{"formula": "Ge2 Ru2 Th1", "sg": "I4/mmm", "xc": "r²SCAN", "magnetization M [μB/atom]": 0.00}
{"formula": "Al1 Ba1 La1", "sg": "Cmcm", "xc": "GGA-PBE", "magnetization M [μB/atom]": 0.00}
{"formula": "O3 Pa1 Rb1", "sg": "Pm-3m", "xc": "r²SCAN", "magnetization M [μB/atom]": 0.00}
{"formula": "Ag1 F8 Sb1", "sg": "P-1", "xc": "r2SCAN+rVV10", "magnetization M [μB/atom]": 0.00}
{"formula": "Al2TeS2", "sg": "Cc", "xc": "r2SCAN+rVV10", "magnetization M [μB/atom]": 0.00}
{"formula": "Al1 Cu1 Te4 Zn2", "sg": "Pnma", "xc": "r2SCAN+rVV10", "magnetization M [μB/atom]": 0.00}
{"formula": "scheelite-type BaMoO4", "sg": "I41/a", "xc": "r²SCAN", "magnetization M [μB/atom]": 0.00}
{"formula": "H2 Li4 O3", "sg": "C2/m", "xc": "r²SCAN", "magnetization M [μB/atom]": 0.00}
{"formula": "Au1 Ba1 Ga1", "sg": "P2_13", "xc": "r²SCAN", "magnetization M [μB/atom]": 0.00}
{"formula": "Cl1 Zr1", "sg": "R-3m", "xc": "r2SCAN+rVV10", "magnetization M [μB/atom]": 0.00}
{"formula": "Cr2 Li4 O5", "sg": "C2/m", "xc": "r²SCAN", "magnetization M [μB/atom]": 0.00}
{"formula": "Ir2 Pt1 Rh2", "sg": "C2/m", "xc": "r²SCAN", "magnetization M [μB/atom]": 0.00}
{"formula": "Al2 B2 Ca1 O7", "sg": "R-3c", "xc": "r²SCAN", "magnetization M [μB/atom]": 0.00}
{"formula": "P2 Rh2 Tl1", "sg": "I4/mmm", "xc": "r2SCAN+rVV10", "magnetization M [μB/atom]": 0.00}
{"formula": "K5Ru4Zn2As6", "sg": "I4/mmm", "xc": "r2SCAN+rVV10", "magnetization M [μB/atom]": 0.00}
{"formula": "LaNiGa2", "sg": "Cmmm", "xc": "r²SCAN", "magnetization M [μB/atom]": 0.00}
{"formula": "F5 Pb2 Rb1", "sg": "Cccm", "xc": "r²SCAN", "magnetization M [μB/atom]": 0.00}
{"formula": "Cu2 P2 Zr1", "sg": "P-3m1", "xc": "r²SCAN", "magnetization M [μB/atom]": 0.00}
{"formula": "Ba1 Pt1 Si3", "sg": "I4mm", "xc": "r²SCAN", "magnetization M [μB/atom]": 0.00}
{"formula": "Ac1 P2 Pd2", "sg": "I4/mmm", "xc": "r²SCAN", "magnetization M [μB/atom]": 0.00}
{"formula": "C6 Yb1", "sg": "P6_3/mmc", "xc": "r2SCAN+rVV10", "magnetization M [μB/atom]": 0.00}
{"formula": "Na2ZrCl6", "sg": "R-3", "xc": "r2SCAN+rVV10", "magnetization M [μB/atom]": 0.00}
{"formula": "Na1 P4 Zr3", "sg": "R-3m", "xc": "r²SCAN", "magnetization M [μB/atom]": 0.00}
{"formula": "La1 Mg1 Sb1", "sg": "I4/mmm", "xc": "r²SCAN", "magnetization M [μB/atom]": 0.00}
{"formula": "LaIn", "sg": "I4/mmm", "xc": "r²SCAN", "magnetization M [μB/atom]": 0.15}
{"formula": "Cs2 O10 Rb3 Sc5", "sg": "C2/m", "xc": "r2SCAN+rVV10", "magnetization M [μB/atom]": 0.00}
{"formula": "Ca1 Mg1 Na2", "sg": "P4mm", "xc": "r²SCAN", "magnetization M [μB/atom]": 0.00}
{"formula": "RbIO3", "sg": "I-43m", "xc": "r²SCAN", "magnetization M [μB/atom]": 0.00}
{"formula": "Br1 Te1 Y1", "sg": "Pmmn", "xc": "rev-vdW-DF2", "magnetization M [μB/atom]": 0.00}
{"formula": "MgCl2", "sg": "I-42d", "xc": "r²SCAN", "magnetization M [μB/atom]": 0.00}
{"formula": "CsCl-type TlBr", "xc": "r2SCAN+rVV10", "magnetization M [μB/atom]": 0.00}
{"formula": "Bi4 Na3 Te8", "sg": "P-3m1", "xc": "r²SCAN", "magnetization M [μB/atom]": 0.00}